First-principles data

## amorphous InGaZnO4 of low density (4.75 g/cm³), O atom (bonded to 2 Ga and 1 Zn; 2.90 Å from the defect) at an O vacancy holding one H (charge -1; as H on metal; the missing O was bonded to 2 In, 1 Ga and 1 Zn; nearest metals Ga at 1.7 Å, Zn at 2.6 Å, In at 2.6 Å, In at 3.0 Å and Zn at 3.4 Å)
r2SCAN results
remark: such values missed their lab check; a learned potential made the glass; it may ionize in a larger cell; metals trap two of the electrons, and in HSE06 such forms are almost never as stable as charge +1; includes a lasting rearrangement of the glass
quadrupole coupling C_Q of ¹⁷O: 5.29 MHz
field-gradient asymmetry η: 0.55

## amorphous In2O3, O atom (bonded to 3 In; 3.39 Å from the defect) at interstitial H (charge -1; as a hydroxyl; nearest metals In at 2.2 Å, In at 2.4 Å, In at 2.5 Å, In at 3.0 Å and In at 3.4 Å)
LAK on r2SCAN geometries results
remark: such values missed their lab check; a learned potential made the glass; it may ionize in a larger cell; metals trap two of the electrons, and in HSE06 such forms are almost never as stable as charge +1
quadrupole coupling C_Q of ¹⁷O: 3.54 MHz

## gallium zinc oxide (amorphous, 1 Ga per 2 Zn), O atom (bonded to 2 Ga and 1 Zn; 3.93 Å from the defect) at interstitial H (charge +1; as a hydroxyl; nearest metals Ga at 2.4 Å, Zn at 2.5 Å, Zn at 2.6 Å, Ga at 2.8 Å and Zn at 3.1 Å)
HSE06 on r2SCAN geometries results
remark: such values missed their lab check; a learned potential made the glass
quadrupole coupling C_Q of ¹⁷O: 5.12 MHz

## indium gallium oxide (amorphous, 3 In per 1 Ga), O atom (bonded to 2 In and 1 Ga; 2.58 Å from the defect) at an O vacancy holding one H (charge +1; as H on metal; the missing O was bonded to 4 In; nearest metals In at 2.0 Å, In at 2.4 Å, In at 2.5 Å, In at 2.6 Å and In at 3.2 Å)
HSE06 on r2SCAN geometries results
remark: such values missed their lab check; a learned potential made the glass
quadrupole coupling C_Q of ¹⁷O: 5.92 MHz

## a-In–Ga–Zn–O with cation ratio In:Ga:Zn = 2:1:1, O atom (bonded to 3 In and 1 Ga; 2.74 Å from the defect) at an O vacancy holding two H (charge 0; as two H on metals; the missing O was bonded to 3 In and 1 Zn; nearest metals In at 2.0 Å, In at 2.2 Å, In at 2.3 Å, Zn at 3.1 Å and Ga at 3.6 Å)
r2SCAN results
remark: such values missed their lab check; a learned potential made the glass
quadrupole coupling C_Q of ¹⁷O: 2.48 MHz
field-gradient asymmetry η: 0.60

## a-In–Ga–Zn–O with cation ratio In:Ga:Zn = 1:3:2, O atom (bonded to 1 In and 2 Ga; 2.91 Å from the defect) at an O vacancy holding one H (charge -1; as H on metal; the missing O was bonded to 1 Ga and 3 Zn; nearest metals Ga at 1.6 Å, Zn at 1.6 Å, Ga at 2.0 Å, Ga at 3.2 Å and Ga at 3.3 Å)
LAK on r2SCAN geometries results
remark: such values missed their lab check; a learned potential made the glass; it may ionize in a larger cell; metals trap two of the electrons, and in HSE06 such forms are almost never as stable as charge +1; the sign means little, as η is near 1
quadrupole coupling C_Q of ¹⁷O: 4.22 MHz

## a-In–Ga–Zn–O with cation ratio In:Ga:Zn = 2:2:1, O atom (bonded to 1 In, 2 Ga and 1 Zn; 2.87 Å from the defect) at interstitial H (charge +1; as a hydroxyl; nearest metals In at 2.3 Å, In at 2.6 Å, In at 2.7 Å, In at 2.7 Å and Ga at 3.0 Å)
LAK on r2SCAN geometries results
remark: such values missed their lab check; a learned potential made the glass; includes a lasting rearrangement of the glass
quadrupole coupling C_Q of ¹⁷O: 2.22 MHz